Compound, System, Method, Electron affinity (EA) [eV]
cubic boron monoarsenide(110) slab, 15.3 Å thick layer, PBE+D3(BJ), 4.6